C on O's site next to F on O's site in bixbyite In2O3 [Ia-3] (charge -1, C1 symmetry, local vibrational mode: the 3rd highest of 3, in a phonon gap) was studied in DFT-r2SCAN, where its vibration angle of the defect's F atom from a ⟨110⟩ direction equals 18 °.